First-principles data

orthorhombic (Pca2_1) Hf₀.₅Zr₀.₅O₂(001) ferroelectric capacitor with O-terminated RuO₂(100) electrodes at zero bias, 8 cation planes thick, ordered alloy, rutile RuO2 strained to fit the film, abrupt single-domain model, polarization counted from cubic fluorite, with 1/2 N added for each outermost cation at its top interface, polarized away from the top interface, at the interface that the polarization points away from | r2SCAN+rVV10 (remark: not checked against measurements; the film reconstructed here) | areal density of contacts between hafnium in the film and ruthenium in the electrode 6.3 per nm² | shortest contact distance between film Hf and electrode Ru atoms 3.17 angstrom | ⟨d⟩ of Hf(film)–Ru(electrode) contacts 3.45 angstrom